Computed values

compound; space group; system; functional; remark; result
homogeneous gas reaction in which VOCl3 and AlI3 swap ligands to yield VOCl2I and AlClI2; -; -; ωB97M-V//ωB97X-D3(BJ); not checked against measurements; "298 K reaction enthalpy -7.3 kJ mol⁻¹; Gibbs free energy of reaction at 100 °C and 1 bar -15.1 kJ mol⁻¹; Gibbs free energy of reaction at 200 °C and 1 bar -17.3 kJ mol⁻¹; Gibbs free energy of reaction at 300 °C and 1 bar -19.5 kJ mol⁻¹; Gibbs free energy of reaction at 400 °C and 1 bar -21.6 kJ mol⁻¹"
θ-Al2O3; C2/m; N on O's site next to a vacancy of Al, charge +3, spin 1/2, on the Al site with 4 O at a mean 1.77 Å and the O site with 3 Al at a mean 1.83 Å, about Cs symmetry, nucleus: O with 3 Al at 1.78 to 1.86 Å, 3.75 Å from the atom with the most spin; DD-PBE0 on HSE06 geometries; -; "¹⁷O hyperfine coupling (Axx + Ayy + Azz)/3 -5.94 MHz; ¹⁷O dipolar hyperfine coupling T (A∥ = a_iso + 2T) -1.51 MHz; ¹⁷O quadrupole coupling constant 3.65 MHz; site spin magnetisation (Voronoi-cell integration) 0.008 electrons"
bare tetragonal SrTiO3(001), SrO-ended; -; ordered monolayer of the alcohol C10H5F17O (R-OH → RO* + H*, R = 1H,1H,2H,2H-perfluorodecyl, H* on a surface anion), 2.2 molecules per nm², 2 per cell; r²SCAN+rVV10 on rev-vdW-DF2 geometries; "this kind of calculation missed its lab check; such changes were mostly too negative"; surface-dipole contribution to the work function change on coating (vacuum-level step, no band bending) 1.60 eV
beta-Ga2O3; C2/m, no. 12; Fe replacing Ga neighboring Mg replacing Ga, charge +1, spin 3/2, on the Ga site with 6 O at a mean 2.00 Å and the Ga site with 6 O at a mean 2.00 Å, about C1 symmetry, nucleus: Ga with 6 O at 1.92 to 2.12 Å, 3.09 Å from the atom with the most spin; HSE06; "the ground state is unsure; the isotropic part lacks core polarization"; "principal value of A(⁶⁹Ga) closest to zero 7.00 MHz; middle principal value of A(⁶⁹Ga) by magnitude 7.40 MHz; ⁶⁹Ga A-tensor eigenvalue of largest magnitude 10.3 MHz"
individual Sc atom on a free-standing 1H-WSe2 monolayer in which O occupies one Se site of the upper Se plane; -; -; r²SCAN+rVV10; this method missed its lab check; "Eb at the lowest-energy site, relative to the free atom (positive = bound) 3.06 eV; energy of the transition state for crossing the sheet, with the free atom as zero -0.08 eV; formation energy at the most stable site, referenced to bulk Sc 1.13 eV; relative energy of the pass-through transition state (zero: Sc atom in its bulk) 4.11 eV; ΔE at the most stable site, relative to an adatom on the defect-free sheet -1.48 eV; energy at the top of the pass-through path measured from the adatom state on the pristine monolayer 1.50 eV"
HfZrO4; Pc; Al on Hf's site next to Al on Hf's site, polar orthorhombic phase, Hf and Zr in alternate (001) planes, charge -1, spin 1/2, about C1 symmetry, nucleus: Zr with 7 O at 2.05 to 2.35 Å, 3.52 Å from the atom with the most spin; PBEsol on HSE06 geometries; this charge is never the stable one; "⁹¹Zr quadrupole coupling constant CQ -26.9 MHz; site spin magnetisation (Voronoi-cell integration) 0.000 electrons"
interstitial metal atom, Cr, in a-SiN:H with hydrogen concentration of 20 at.%; -; q = +2, midgap Fermi level, mean over the most stable site in each supercell; DD-PBE0 on r²SCAN geometries; "not checked against measurements; the glass is a bond-switching model; the guest binds to a flaw of the glass in some cells"; solution energy referenced to the isolated Cr atom -1.70 eV
V_O with added N near the a-HfO2/a-In2O3 interface; -; 2.0 Å into the a-HfO2 from interface 1; HSE06; "one site in one model; one charge is only metastable; the defect moves or rebonds away from this site; includes a wider rearrangement of the stack; this method missed its lab check"; +4/+3 CTL referenced to the VBM of amorphous In2O3 2.28 eV
Ru; P63/mmc; Cl-O pair (Cl off-centre on a vacant Ru site and interstitial O), 96-site supercell; r²SCAN; "not checked against measurements; may include binding to the vacancy beside Cl; the interaction reaches far, so further shells and periodic images may matter"; binding energy Eb in the most energetically favorable arrangement identified (positive values indicate attraction) 1.428 eV
Ag segregant at the Ti-terminated Rh(111)/TiN(111) coincidence interface; -; solute at the most compressed of the Rh sites, 1.00 nm² of interface per solute, matching 16:13 surface unit cells, rotated 13.9°, TiN at -0.4% and -0.4% strain; r²SCAN; "not checked against measurements; an idealized interface, with no sites tried inside the TiN"; solute segregation energy, referenced to a substitutional site in bulk Rh (negative values favour segregation) -0.18 eV
clean Cu(111) surface; -; "C atom (in C10H14CuO4; bonded to H, 2 C and Cu) of the adsorbed product of the step Cu(acac)2 → Cu(acac)* + acac*, θ = 1.14 nm⁻²"; r²SCAN ΔSCF on r²SCAN+rVV10 geometries; "its lab check passed, but had no case like this; the product may have lower forms"; C 1s BE (vs. EF, one-point calibration to experiment) 284.15 eV
amorphous In-Zn oxide (In:Zn = 5:1); -; "O atom (bonded to 3 In and 1 Zn; 2.65 Å from the defect) at an O vacancy holding two H (charge +2; as one H on metal and a hydroxyl; the missing O was bonded to 2 In and 1 Zn; nearest metals Zn at 1.9 Å, In at 2.3 Å, In at 2.5 Å, Zn at 2.7 Å and In at 3.4 Å)"; HSE06 on r²SCAN geometries; "such values missed their lab check; a learned potential made the glass"; C_Q (e²qQ/h) of ¹⁷O 2.33 MHz
two-HF pathway for In–O cleavage in the In(OH)2(H2O)-OIn(OH)2(H2O) model of In2O3 in aqueous solution; -; pathway with the new ligand coordinating to the metal first, 3 additional explicit waters, preformed etchant complex at 1 mol/L; ωB97M-V/SMD//B3LYP-D4; "this method missed its lab check; includes the metal's uptake of water; the metal may hold too few waters; forms with a further bridge, which can be much lower, were left out"; "G_rel of the reactant complex (RC) at 25 °C, with the infinitely separated reactants set to zero -99.0 kJ mol⁻¹; ΔG_TS1 relative to the sum of the isolated reactants (In–F bond making, T = 25 °C) -82.7 kJ mol⁻¹; relative free energy ΔG of IM1 at 25 °C (bond still intact, new ligand other than water at the metal centre, separated reactants taken as zero) -117.0 kJ mol⁻¹; free energy of the second transition state (formation of the In–F bond) relative to the isolated reactants at 25 °C -86.2 kJ mol⁻¹; G(INT2) − G(separated reactants) at 25 °C (bond intact, new non-aqua ligand on the metal) -127.5 kJ mol⁻¹; TS3 free energy vs. free reactants (In-O bond rupture, 25 °C) -85.1 kJ mol⁻¹"
ScAl; Pm-3m, no. 221; Na replacing Sc, rich limits from the elemental reference phases or the onset of spontaneous vacancy formation, neglecting secondary compound phases; PBEsol on r²SCAN geometries; not checked against measurements; "solution energy of Na under Sc-rich conditions, relative to bulk Na 1.58 eV; solution energy of Na under Al-rich conditions, relative to bulk Na 0.64 eV"
α-cristobalite SiO2(101) with 4.9 Si-H per 100 Å²; -; etch step (*O)3SiH + HF(g) + H2O(g) → (*O)2SiHF + *OH + H2O(g) (HF breaking the Si-O back bond, with H2O as the proton's relay), in-plane cell area of 1.63 nm²; HSE06-D3(BJ)//r²SCAN+rVV10 with a CCSD(T) cluster correction; "r2SCAN+rVV10 missed its lab check on barriers; a better way to the gas may need less"; max(E_later − E_earlier) over all pairs of states on the reaction pathway, desorption included 1.06 eV
polar orthorhombic (Pca21) Hf0.5Zr0.5O2 with La on 6.25% of the cation sites, Gd on 6.25% of the cation sites and compensating vacancies on 3.12% of the O sites; -; stress-free, one quasi-random Hf14Zr14La2Gd2O62 cell, single domain, axis 1 the long one and 3 along the polarization as counted from fluorite; r²SCAN+rVV10; not checked against measurements; "elastic stiffness constant C11 326 GPa; elastic stiffness constant C22 362 GPa; elastic stiffness constant C33 365 GPa; elastic stiffness constant C23 132 GPa; elastic stiffness constant C13 118 GPa; elastic stiffness constant C12 140 GPa"